DFT results

* Pd (Fm-3m, No. 225), P–vacancy complex, P in 8-fold Pd coordination: r²SCAN (remark: run without spin, though r2SCAN would give the crystal moments) shortest P-Pd interatomic distance 2.33 Å, distance from P to the nearest ideal Pd lattice site (vacant) 0.62 Å